Simulation summary

Within HSE06, Ga2Ge2O7 (P21/c) is found to have a calculated least direct gap of 4.56 eV, a calculated band gap with spin-orbit coupling of 4.56 eV, a density of 4.97 g/cm³ and an energy above competing phases of 38 meV/atom.
monoclinic ZnAg₂P₂S₆ (#15) was studied in HSE06+D3, where its calculated least direct gap equals 3.06 eV, its calculated band gap with spin-orbit coupling equals 3.06 eV, its density equals 4.12 g/cm³ and its energy above competing phases equals -5 meV/atom.
monoclinic SnCa₃Si₂O₉ (#14) was studied in HSE06, where its calculated least direct gap equals 5.53 eV, its calculated band gap with spin-orbit coupling equals 5.49 eV, its density equals 3.78 g/cm³ and its energy above competing phases equals -4 meV/atom.
monoclinic AuInI₄ (gold indium iodide) (#15) was studied in HSE06, where its calculated least direct gap equals 2.83 eV and its calculated band gap with spin-orbit coupling equals 2.61 eV.
orthorhombic PbGa₂Te₄ (lead gallium telluride) (#66) was studied in HSE06, where its calculated least direct gap equals 1.43 eV and its calculated band gap with spin-orbit coupling equals 1.01 eV.
Within HSE06, schafarzikite-type MgSb₂O₄ is found to have a calculated least direct gap of 3.42 eV.
orthorhombic CaY₂S₄ (calcium yttrium sulfide) (#62) was studied in HSE06, where its calculated least direct gap equals 2.42 eV.
Li2V2Si5O13 (P-1) was studied in HSE06, where its calculated least direct gap equals 3.53 eV.
monoclinic MoBa₂O₃F₄ (#9) was studied in HSE06, where its calculated least direct gap equals 4.70 eV.
cubic TaAlSrBaO₆ (#216) was studied in r²SCAN, where its calculated least direct gap equals 4.15 eV.
pyrargyrite Ag₃SbS₃ was studied in HSE06, where its calculated least direct gap equals 2.32 eV and its calculated band gap with spin-orbit coupling equals 1.64 eV. In the lab, Ag3SbS3 (R3c) shows an optical gap of 1.93 eV (pyrargite, single crystal, 300 K, absorption edge).
Within HSE06, cubic Zn₃BeSe₄ (zinc beryllium selenide) (#215) is found to have a calculated least direct gap of 2.99 eV and a calculated band gap with spin-orbit coupling of 2.85 eV.
orthorhombic InSbS₃ (#36) was studied in HSE06, where its calculated least direct gap equals 1.68 eV and its calculated band gap with spin-orbit coupling equals 1.05 eV.
orthorhombic ordered Mg₂.₅Zn₀.₅N₂ (#59) was studied in HSE06, where its calculated least direct gap equals 2.13 eV.
MgSnO3 (Cmcm) was studied in HSE06, where its calculated least direct gap equals 3.89 eV and its calculated band gap with spin-orbit coupling equals 3.82 eV. In the lab, MgSnO3 (phase not stated) shows an optical gap of 3.38 eV (film, direct allowed, spray-deposited from 1:1 Mg:Sn solution, annealed at 500 C, Tauc plot).
Within HSE06, cubic SnV₂O₇ (tin vanadium oxide) (#205) is found to have a calculated least direct gap of 4.28 eV and a calculated band gap with spin-orbit coupling of 4.27 eV.